Compound; Space group; Functional; Calculated electronic band gap [eV]
SrCaSc2O5; C2/m; GGA-PBE; 2.93